Calculated properties

clean NiSi(010) slab (Miller indices referred to the Pnma cell with b shortest), surface Ni atom (bonded to 4 Si, and to C and Al of the adsorbate; 0.3 Å above the adsorbate-free surface's top heavy atom) beside intact adsorbed AlMe2Cl, surface coverage 0.89 nm⁻² / RPBE ΔSCF on r2SCAN+rVV10 geometries (remark: its lab check passed, but had no case like this; the thin slab distorts; the surface is metastable, as it has a lower form; at best metastable, as a reacted form is lower) / ΔEB(Ni 2p3/2) relative to the substrate line -0.60 eV